GGA-PBEsol gives SrAs₂Se₃S (P1, No. 1) (P1 atomic arrangement with 36% mixed pairs) a relative energy vs. the P1 ordering with 54% heteroatomic pairs of 17.82 meV/atom.